At the r²SCAN+rVV10 level, the etch step (*Ge)2(*GeH)GeH + HF(g) → (*Ge)(*GeH)GeHF + *GeH (HF breaking the Ge-Ge back bond) on Ge(100)-(2×1), with one H on each dimer atom (1.28 nm² cell) shows an interatomic distance between the newly bonded Ge and F atoms in the product of 1.77 Å and an interatomic distance between the newly bonded Ge and H atoms in the product of 1.53 Å.
According to r²SCAN+rVV10, the etch step (*Si)2GeF2 + HF(g) → (*Si)GeF3 + *SiH (HF breaking the Ge-Si back bond; once the site has reacted with 1 F2) on F-terminated Si0.5Ge0.5(100)-(2×1) surface with one F per dimer atom (Ge site, starting bonds (Å): F 1.72, F 1.77, Si 2.39, Si 2.40, cell 1.22 nm²) (remark: one random arrangement of the alloy) has a new germanium–fluorine bond length in the product of 1.70 Å and a new silicon–hydrogen bond length in the product of 1.49 Å.